Simulation summary

* cubic BAs (F-43m), Si on As's site, charge -1, atom: Si with 4 B at 2.03 Å, part of the defect: r2SCAN ΔSCF (remark: such values missed their lab check; the frozen core may make Si's shifts 10 to 20% too large) Si 2p core-level shift with respect to Si_B in the +1 charge state -2.63 eV, initial-state component of the Si 2p XPS chemical shift, referenced to silicon substituting for boron in the +1 charge state -2.95 eV, final-state contribution to the Si 2p core-level shift relative to Si on the B site in charge state +1 0.32 eV
* zinc-blende ZnSe, As substitutional on Zn: DD-RSH-CAM lowest stable charge state -1 e
* gas-phase reaction [Ga(NHMe)3]2 → 2 Ga(NHMe)3: a collision-limit estimate on CCSD(T)//PBE0-D3(BJ) (remark: not checked against measurements) upper-bound log10 k(p→∞) at 200 °C, with k in s⁻¹ 1.9, upper-bound log10 k(p→∞) at 300 °C, with k in s⁻¹ 5.1, upper-bound log10 k(p→∞) at 400 °C, with k in s⁻¹ 7.3
* amorphous multicomponent oxide with In, Ga and Zn cations in a mole ratio of 1:1:2, Ga atom (bonded to 4 O at 1.83 to 1.89 Å), defect-free, quenched sample 2: r2SCAN (remark: such values missed their lab check; a learned potential made the glass) ⁷¹Ga quadrupole coupling constant (C_Q) 10.2 MHz, quadrupolar asymmetry 0.54
* bare W(110), reaction Hf(MeCp)2Me(OMe) → C14H19HfO* + H* (by C-H scission; Hf(MeCp)2Me(OMe) = methoxo(methyl)bis(methylcyclopentadienyl)hafnium) at a full inhibitor layer of butanal (bound by butanal → C4H7O* + ½ H2; 4.0 per nm²), less one molecule per cell,, 1.48 nm² cell: r2SCAN+rVV10 QTAIM charge of the reacting W atom at the transition state 0.32 e, QTAIM charge of the reacting C atom at the transition state -0.34 e, QTAIM charge of the reacting H atom at the transition state -0.12 e
* 3C-GaP, As interstitial defect: r2SCAN minimum As–P interatomic distance in charge state +3 2.41 Å, minimum As–Ga interatomic distance in charge state 0 2.30 Å, minimum As–Ga interatomic distance in charge state -1 2.27 Å, minimum As–Ga interatomic distance in charge state -3 2.31 Å
* amorphous In-Ga-Zn oxide (In:Ga:Zn = 2:1:1), Ga atom (bonded to 5 O; 3.94 Å from the defect) at an O vacancy (charge 0; the missing O was bonded to 3 In and 1 Zn; nearest metals Zn at 1.8 Å, In at 1.9 Å, In at 2.1 Å, In at 2.2 Å and In at 3.6 Å): LAK on r2SCAN geometries (remark: such values missed their lab check; a learned potential made the glass; includes a lasting rearrangement of the glass) ⁷¹Ga quadrupole coupling constant (C_Q) 12.3 MHz
* cubic Y2O3 (Ia-3), Si on O's site: r2SCAN with HSE06 band edges (remark: an unsure finite-size correction; such peaks were too low in GaN) luminescence peak if a centre of charge +3 captures a hole radiatively 2.28 eV